| crystal | space group | method | result |
|---|---|---|---|
| Sc₃Ru₃GaGe₂ | P-62m, hexagonal | r2SCAN | Sc 3d orbital occupancy per atom 1.9; band center ε_3d − EF of occupied Sc states -1.97 eV; Ru 4d orbital occupancy per atom 7.4; band center ε_4d − EF of occupied Ru states -1.98 eV; Ga 4s orbital occupancy per atom 1.1; band center ε_4s − EF of occupied Ga states -7.16 eV |
| CsNa₂GaF₆ | R3, rhombohedral | r2SCAN | F 2p orbital occupancy per atom 5.7; F 2p-band center vs. VBM (occupied states) -1.05 eV |
| CoNi₂PdN | P4/mmm, tetragonal | r2SCAN | N 2p orbital occupancy per atom 4.3; band center ε_2p − EF of occupied N states -6.61 eV |
| LaTa₂O₅N | P2₁, monoclinic | r2SCAN | O 2p orbital occupancy per atom 4.9; O 2p-band center vs. VBM (occupied states) -3.17 eV; N 2p orbital occupancy per atom 4.1; N 2p-band center vs. VBM (occupied states) -1.52 eV |
| La₈IrPt₃Te₄ | R-3m, rhombohedral | r2SCAN+rVV10 | Pt 5d orbital occupancy per atom 8.9; band center ε_5d − EF of occupied Pt states -3.64 eV; Te 5s orbital occupancy per atom 1.6; band center ε_5s − EF of occupied Te states -11.40 eV; Te 5p orbital occupancy per atom 4.5; band center ε_5p − EF of occupied Te states -3.04 eV |
| CaHfCu₂ | P4/mmm, tetragonal | r2SCAN | Hf 5d orbital occupancy per atom 3.4; band center ε_5d − EF of occupied Hf states -2.40 eV; Cu 3d orbital occupancy per atom 9.7; band center ε_3d − EF of occupied Cu states -3.45 eV |
| AcCuSb₂ | P4/nmm, tetragonal | r2SCAN+rVV10 | Ac 6d orbital occupancy per atom 2.3; Ac 5f orbital occupancy per atom 0.5; band center ε_5f − EF of occupied Ac states -3.19 eV; Cu 3d orbital occupancy per atom 9.8; band center ε_3d − EF of occupied Cu states -2.93 eV; Sb 5s orbital occupancy per atom 1.5 |
| La₄IrPtI₂ | P2/m, monoclinic | r2SCAN+rVV10 | La 5d orbital occupancy per atom 2.1; band center ε_5d − EF of occupied La states -2.68 eV; La 4f orbital occupancy per atom 0.2; band center ε_4f − EF of occupied La states -2.71 eV; Ir 5d orbital occupancy per atom 7.9; band center ε_5d − EF of occupied Ir states -2.96 eV |
| Hf2Co5AlB2 | P4/mbm | r2SCAN | B 2p orbital occupancy per atom 2.7; band center ε_2p − EF of occupied B states -4.55 eV |
| CaZrSiO5 | C2/c | r2SCAN | Zr 4d orbital occupancy per atom 1.7; Zr 4d-band center vs. VBM (occupied states) -2.87 eV; Si 3p orbital occupancy per atom 0.9; Si 3p-band center vs. VBM (occupied states) -3.83 eV; O 2p orbital occupancy per atom 5.1; O 2p-band center vs. VBM (occupied states) -2.03 eV |
| HfTi₂Ni₂Pd₂As₄ | Pm, monoclinic | r2SCAN | Hf 5d orbital occupancy per atom 3.1; band center ε_5d − EF of occupied Hf states -3.33 eV; Ti 3d orbital occupancy per atom 2.9; band center ε_3d − EF of occupied Ti states -2.29 eV; Ni 3d orbital occupancy per atom 8.9; band center ε_3d − EF of occupied Ni states -2.13 eV |
| Ca₃CrN₃ | Cmcm, orthorhombic | r2SCAN | Cr 3d orbital occupancy per atom 4.6; Cr 3d-band center vs. VBM (occupied states) -2.83 eV; N 2p orbital occupancy per atom 4.5; N 2p-band center vs. VBM (occupied states) -3.35 eV |
| La₂CuAu₄Al₃ | P-4m2, tetragonal | r2SCAN | La 5d orbital occupancy per atom 2.2; band center ε_5d − EF of occupied La states -2.37 eV; La 4f orbital occupancy per atom 0.2; band center ε_4f − EF of occupied La states -1.89 eV; Cu 3d orbital occupancy per atom 9.8; band center ε_3d − EF of occupied Cu states -2.55 eV |
| Ta₂NiS₆ | C2/m, monoclinic | r2SCAN+rVV10 | Ni 3d orbital occupancy per atom 8.7; band center ε_3d − EF of occupied Ni states -2.16 eV; Ta 5d orbital occupancy per atom 3.6; S 3p orbital occupancy per atom 4.4; band center ε_3p − EF of occupied S states -3.51 eV |
| Na₂CeScSe₄ | P2/m, monoclinic | r2SCAN+rVV10 | Ce 5d orbital occupancy per atom 1.8; Ce 4f orbital occupancy per atom 1.2; Ce 4f-band center vs. VBM (occupied states) -0.32 eV; Sc 3d orbital occupancy per atom 1.5; Se 4p orbital occupancy per atom 4.8; Se 4p-band center vs. VBM (occupied states) -3.14 eV |
| Cs₂PbCd₂S₄ | C2/m, monoclinic | r2SCAN+rVV10 | Cs 5p orbital occupancy per atom 6.0; Cs 5p-band center vs. VBM (occupied states) -8.33 eV; Pb 6s orbital occupancy per atom 2.0; Pb 6s-band center vs. VBM (occupied states) -6.80 eV; Pb 6p orbital occupancy per atom 1.6; Cd 4d orbital occupancy per atom 10 |
| CaMn(SeO4)2 | I-4m2 | r2SCAN+U | Mn 3d orbital occupancy per atom 5.1; Mn 3d-band center vs. VBM (occupied states) -1.45 eV; Se 4p orbital occupancy per atom 1.4; Se 4p-band center vs. VBM (occupied states) -5.56 eV; O 2p orbital occupancy per atom 5.0; O 2p-band center vs. VBM (occupied states) -2.37 eV |
| Y₇Ge₃N₂ | Cmmm, orthorhombic | r2SCAN | N 2p orbital occupancy per atom 4.1; band center ε_2p − EF of occupied N states -4.32 eV |
| ordered RhIn₀.₂Al₀.₈ | P4/mmm, tetragonal | r2SCAN | Al 3p orbital occupancy per atom 2.0; band center ε_3p − EF of occupied Al states -4.58 eV |
| RhIrZn₄Ge₂ | P-6m2, hexagonal | r2SCAN | Ge 4s orbital occupancy per atom 1.5; band center ε_4s − EF of occupied Ge states -9.50 eV; Ge 4p orbital occupancy per atom 3.3; band center ε_4p − EF of occupied Ge states -4.10 eV |
| BaNiAuSn₂ | P4/nmm, tetragonal | r2SCAN | Sn 5s orbital occupancy per atom 1.6; band center ε_5s − EF of occupied Sn states -7.29 eV; Sn 5p orbital occupancy per atom 3.1; band center ε_5p − EF of occupied Sn states -2.54 eV |
| La₂AuAl₆Si₄ | R-3m, rhombohedral | r2SCAN | La 5d orbital occupancy per atom 2.2; band center ε_5d − EF of occupied La states -2.76 eV; La 4f orbital occupancy per atom 0.2; band center ε_4f − EF of occupied La states -2.00 eV; Au 5d orbital occupancy per atom 9.5; band center ε_5d − EF of occupied Au states -6.76 eV |
| ZrFe₃Ge₂ | P6₃/mmc, hexagonal | r2SCAN | Ge 4p orbital occupancy per atom 3.2; band center ε_4p − EF of occupied Ge states -3.86 eV |
| ordered RbHg₀.₅Cd₀.₅Cl₃ | I4/m, tetragonal | r2SCAN+rVV10 | Rb 4p orbital occupancy per atom 6.0; Rb 4p-band center vs. VBM (occupied states) -8.95 eV; Hg 5d orbital occupancy per atom 10; Hg 5d-band center vs. VBM (occupied states) -5.43 eV; Cd 4d orbital occupancy per atom 10; Cd 4d-band center vs. VBM (occupied states) -7.04 eV |